{"compound": "Si(111), with one F on each top Si atom", "system": "etch step (*Si)3Si• + Br2(g) → (*Si)3SiBr + Br(g) (the dangling bond taking Br from Br2), 1.15 nm² cell", "method": "HSE06-D3(BJ)//r²SCAN+rVV10 with a ωB97M-V cluster correction", "remark": "not checked against measurements; without the halogen atom's spin-orbit coupling", "energy of adsorption before the reaction step (negative if bound) [eV]": -0.44, "reaction energy from the separated reactants to the separated products [eV]": -1.63, "E(adsorbed products) − E(separated reactants) [eV]": -1.70}